Calculated properties

Formula	Space group	System	Method	Remark	E_form [eV]
LaSc3Zn4	P4/mmm, tetragonal	point defect V_Sc⁰ (site 2 of 3), 32-atom cell, from the pure elements	hybrid DFT (HSE06)	doubtful: it includes the strain energy of another functional's geometry	1.72
Hf3Ti7Ga3Sb3	P-62m, hexagonal	point defect V_Sb⁰, 32-atom cell, from the pure elements	hybrid DFT (HSE06)	doubtful: it includes the strain energy of another functional's geometry	4.29
Cs2GeAs2	Ibam, orthorhombic	point defect V_Cs⁰, 30-atom cell, from the pure elements	hybrid DFT (HSE06)	doubtful: it includes the strain energy of another functional's geometry	2.07
ordered SnS0.75Se0.5Te0.75	P3m1, trigonal	point defect V_Se⁰ (site 2 of 2), 36-atom cell, from the pure elements	rVV10	doubtful: a reported test of magnetic order or of stability may not show what is said of it	0.14
Hf4InC2As	P-6m2, hexagonal	point defect In_i⁰, 32-atom cell, from the pure elements	PET-OMAD-S (machine-learned potential)	-	2.73
ZrNbN2	P6_3mc, hexagonal	point defect H_i⁰, 32-atom cell, from the pure elements	WC	doubtful: it includes the strain energy of another functional's geometry	0.96
WMo3S2Te6	Pmm2	neutral S-on-Te antisite (site 2 of 3), 24-atom cell, from the pure elements	PET-OMat-S (machine-learned potential)	doubtful: it includes the strain energy of another functional's geometry	-0.84
RbBrCl2	P63/mmc	neutral Rb vacancy, 32-atom cell, from the pure elements	BEEF-vdW	doubtful: it includes the strain energy of another functional's geometry	4.89
Pd4Au3Al	I4/mmm, tetragonal	point defect V_Au⁰ (next to 4 Al and 8 Pd), 32-atom cell, from the pure elements	r²SCAN+SOC	doubtful: it includes the strain energy of another functional's geometry	1.05
Li6NCl3	P-3m1, trigonal	point defect Cl_N⁰, 40-atom cell, from the pure elements	MACE-MPA-0 (machine-learned potential)	-	-1.19
W2TiMoS8	Pmm2	neutral H interstitial, 24-atom cell, from the pure elements	rev-vdW-DF2	doubtful: it includes the strain energy of another functional's geometry	-0.08
Ca8PdAu5	I-4, tetragonal	point defect Ca_i⁰, 28-atom cell, from the pure elements	DFT (PBEsol)	-	0.96
B5P2As2Sb	R3m, rhombohedral	point defect V_As⁰ (site 2 of 2), 30-atom cell, from the pure elements	PET-OMat-S+D3(BJ) (machine-learned potential)	-	5.80
Pd2AuSn	P4/mmm, tetragonal	point defect Pd_Sn⁰, 32-atom cell, from the pure elements	optPBE-vdW	doubtful: it includes the strain energy of another functional's geometry	-0.02
ordered Sc0.5Ga0.25Al0.25N	Pm, monoclinic	point defect Al_Sc⁰ (site 1 of 2), 32-atom cell, from the pure elements	hybrid DFT (HSE06)	-	0.74
ordered Cd0.5Hg0.5Se0.75Te0.25	P3m1, trigonal	point defect H_i⁰, 32-atom cell, from the pure elements	DFT (r2SCAN)	doubtful: the cell, or its vacuum, may be too small for this result	1.06
TiMo3Te8	P-6m2, hexagonal	point defect Ti_i⁰, 36-atom cell, from the pure elements	PET-OMAD-S (machine-learned potential)	doubtful: it includes the strain energy of another functional's geometry	1.09
YAsTe	P4/nmm	neutral Y-on-Te antisite, 48-atom cell, from the pure elements	DFT (r2SCAN)	doubtful: the cells may differ in a second way, such as a distortion that only some of them made, so their differences needn't come from the stated change	0.76
Ca4RhAu3	R-3m, rhombohedral	point defect V_Au⁰ (8-fold site), 32-atom cell, from the pure elements	hybrid DFT (HSE06)	doubtful: it includes the strain energy of another functional's geometry	1.06
TaNi9Sb2	P4/mmm, tetragonal	point defect V_Ni⁰ (site 3 of 4), 48-atom cell, from the pure elements	DFT (r2SCAN)	-	0.34
Zr4RuPd	P4/mmm	neutral Ru vacancy, 24-atom cell, from the pure elements	rVV10	doubtful: it includes the strain energy of another functional's geometry	1.84
ordered CdSe0.6Te0.4	I-4m2, tetragonal	point defect V_Se⁰ (site 2 of 2), 30-atom cell, from the pure elements	DFT (PBEsol)	-	2.64
PtAg15	P-6m2	neutral Ag vacancy (site 2 of 5), 32-atom cell, Pt-rich	DFT (r2SCAN)	doubtful: it includes the strain energy of another functional's geometry	0.50
NaLi2CrO4	I-42m, tetragonal	point defect Li_Cr⁰, 32-atom cell, from the pure elements	DFT (PBEsol)	doubtful	6.39